First-principles data

Task: estimate the rev-vdW-DF2 result for I on the S site (IS) in Pt2SSe5Ti (No. 156) (1 in every 4 substituted) (remark: doubtful: it includes the strain energy of another functional's geometry).
Answer: substitution energy E_sub 0.84 eV

Task: estimate the r2SCAN+SOC result for the (010) surface of AuCa4N2Sn (No. 38) (slab thickness = 5.2 Å) (remark: doubtful: it includes the strain energy of another functional's geometry).
Answer: surface energy γ 1.17 J m⁻²

Q: What does DFT-PBEsol give for MgO6Ta2 (No. 12) (remark: doubtful)?
A: The reciprocal of the direction-averaged inverse hole effective mass is 2.939 m_0.

Q: What does PET-OMat-S+D3(BJ) (machine-learned potential) give for neutral interstitial Li (Li_i) in Ba3ClInSe4 (No. 140) (36-atom supercell, referenced to the pure elements)?
A: The E_f is -0.32 eV.

Task: estimate the MACE-MPA-0 (machine-learned potential) result for LaLu3O6 (No. 8).
Answer: Voigt–Reuss–Hill shear modulus 46.03 GPa, Young's modulus (Voigt–Reuss–Hill average) 123.3 GPa, mixing enthalpy with respect to P-3m1 Lu2O3 and P-3m1 La2O3 30.02 meV per atom, Poisson's ratio (Voigt–Reuss–Hill average) 0.340, longitudinal wave velocity of the polycrystalline aggregate 4.578 km/s and transverse elastic wave velocity in the polycrystal 2.254 km/s

Task: estimate the mBEEF result for a (100) film of Al2HfTa2 (thickness ≈ 11 Å, indices referred to the ordered cell, Mg substituted for the outermost Al).
Answer: density of states N(E) averaged over approximately EF ± 0.2 eV 1.045 states/eV per atom

Q: What does PBEsol+SOC give for Na on the Ni site (NaNi) in BaNiO3 (No. 186) (1 in every 6 substituted)?
A: The net spin magnetisation per cell is 2.964 μB, the maximum atom-resolved spin moment is 0.334 μB and the maximum magnitude of the site-projected orbital moment is 0.019 μB.

Task: estimate the WC result for the (100) surface of As2CaRu2 (No. 139) (slab thickness = 4.2 Å).
Answer: density of states N(E) averaged over approximately EF ± 0.2 eV 1.072 states/eV per atom

Task: estimate the hybrid DFT (HSE06) result for the (110) surface of GeMo3Si5 (No. 44) (slab thickness = 12.2 Å).
Answer: electron work function 4.53 eV

Q: What does MS-PBEl give for W on the Ru site (WRu) in WC-type BRu (1 in every 18 substituted) (remark: doubtful: it includes the strain energy of another functional's geometry)?
A: The substitution energy E_sub is 1.12 eV.

Task: estimate the DFT (r2SCAN) result for C5Sc8 (No. 12).
Answer: density of states N(E) averaged over approximately EF ± 0.4 eV 0.504 states/eV per atom

Task: estimate the hybrid DFT (HSE06) result for V substituting for Sn in SnGeSi2O8 (P2) (1 in 4).
Answer: lattice parameter a 4.291 Å, b 5.231 Å, cell length c 4.729 Å, doped-site bond distance d_avg, averaged over the 6 nearest neighbours 1.918 Å and change in average atomic volume -1.436 %